First-principles data

[r2SCAN+rVV10] free-standing (010) slab of polar orthorhombic (Pca21) Hf0.5Zr0.5O2 with 6 cation layers, polar axis c, Hf and Zr in alternate planes, with 1 × (O added as a peroxide) on each face per 27 Å² cell (remark: not checked against measurements): percent change in the distance between cation planes 1 and 2 with respect to the bulk (counting from the side with the higher vacuum level) = 8.9 %, percent change in the distance between cation planes 2 and 3 with respect to the bulk (counting from the side with the higher vacuum level) = -0.5 %, percent change in the distance between cation planes 3 and 4 with respect to the bulk (counting from the side with the higher vacuum level) = 0.3 %, percent change in the distance between cation planes 4 and 5 with respect to the bulk (counting from the side with the higher vacuum level) = -0.4 %, percent change in the distance between cation planes 5 and 6 with respect to the bulk (counting from the side with the higher vacuum level) = 8.9 %
[r2SCAN+rVV10] free-standing (001) slab of polar orthorhombic (Pca21) ZrO2 with 4 cation layers, polar axis c, with 1 × (OH⁻ added on the positive face and H⁺ added on the negative face) per 27 Å² cell (remark: not checked against measurements): percentage change from bulk in the separation of cation layers 1 and 2 (labelled from the positively polarised face) = -4.1 %, percentage change from bulk in the separation of cation layers 2 and 3 (labelled from the positively polarised face) = 0.1 %, percentage change from bulk in the separation of cation layers 3 and 4 (labelled from the positively polarised face) = -1.8 %
[r2SCAN+rVV10] rhombohedral HfO2 (111) slab model (space group R3, No. 146, 5 cation layers, no substrate), indexed on a 5.1 × 5.1 × 5.1 Å cell, with 1 × (OH⁻ added on the positive face and H⁺ added on the negative face) per 44 Å² cell, faces named by its polarization as cut (remark: not checked against measurements; the film left that phase as it relaxed, and what it became depends on the search): percentage change from bulk in the separation of cation layers 1 and 2 (labelled from the positively polarised face) = -1.5 %, percentage change from bulk in the separation of cation layers 2 and 3 (labelled from the positively polarised face) = -1.9 %, percentage change from bulk in the separation of cation layers 3 and 4 (labelled from the positively polarised face) = -1.6 %, percentage change from bulk in the separation of cation layers 4 and 5 (labelled from the positively polarised face) = -2.0 %
[r2SCAN+rVV10] a free-standing (100) film of 2 cation layers cut from rutile (P42/mnm) TiO2, bare (remark: this method missed its lab check; the film left that phase as it relaxed, and what it became depends on the search): percent change in the distance between cation planes 1 and 2 with respect to the bulk (counting inward from each surface and averaging the two) = -13.6 %
[r2SCAN+rVV10] free-standing rock-salt (Fm-3m) AlN(110) slab with 16 cation layers, bare (remark: this method missed its lab check): percent change in the distance between cation planes 1 and 2 with respect to the bulk (counting inward from each surface and averaging the two) = -15.6 %, percent change in the distance between cation planes 2 and 3 with respect to the bulk (counting inward from each surface and averaging the two) = 9.0 %, percent change in the distance between cation planes 3 and 4 with respect to the bulk (counting inward from each surface and averaging the two) = -3.5 %, percent change in the distance between cation planes 4 and 5 with respect to the bulk (counting inward from each surface and averaging the two) = 1.7 %, percent change in the distance between cation planes 5 and 6 with respect to the bulk (counting inward from each surface and averaging the two) = -0.7 %, percent change in the distance between cation planes 6 and 7 with respect to the bulk (counting inward from each surface and averaging the two) = 0.4 %
[r2SCAN+rVV10] free-standing (110) film of 5 cation layers cut from zinc blende (F-43m) GaN, indexed on a 4.5 × 4.5 × 4.5 Å cell, bare (remark: this method missed its lab check): percent change in the distance between cation planes 1 and 2 with respect to the bulk (counting inward from each surface and averaging the two) = -15.2 %, percent change in the distance between cation planes 2 and 3 with respect to the bulk (counting inward from each surface and averaging the two) = 2.6 %